First-principles data

(101)-oriented α-cristobalite SiO2 with a single-silanol surface concentration of 4.9 × 10¹⁴ cm⁻², N atom (in C7H12HfNO; bonded to 2 C and Hf) of the adsorbed product of the step O-Hf(C5H5)(NMe2)2* + H2O → O-Hf(C5H5)(NMe2)(OH)* + HNMe2 (earlier: HfCp(NMe2)3 binds at O-H and loses NMe2 as HNMe2), at a coverage of 0.61/nm²
functional: HSE06 ΔSCF on r2SCAN+rVV10 geometries
remark: its lab check passed, but had no case like this; the product may have lower forms
core-level N 1s binding energy (from the vacuum level of the adsorbate-free surface, calibrated to one measured line): 403.51 eV

NH2/NH-terminated β-Si3N4(0001) with 6.0 NH2 nm⁻² and 6.0 NH nm⁻², surface N atom (bonded to 2 H and 2 Si; donating 2 H bonds to N; 1.4 Å below the adsorbate-free surface's top heavy atom) beside intact adsorbed GeCl4, at a coverage of 0.67/nm²
functional: r2SCAN ΔSCF on r2SCAN+rVV10 geometries
remark: its lab check passed, but had no case like this; a bond of the surface opens
core-level N 1s binding energy (from the vacuum level of the adsorbate-free surface, calibrated to one measured line): 402.89 eV
core-level N 1s binding-energy shift (relative to the substrate's own line): 2.47 eV
initial-state part of the N 1s shift (relative to the substrate's own line): 1.97 eV
final-state (screening) part of the N 1s shift (relative to the substrate's own line): 0.50 eV